With HSEsol, we obtain for tetragonal RhNi3Al4 (space group P4/mmm) a mean density of states in a window of roughly ±0.4 eV centred on E_F of 0.281 states/eV per atom.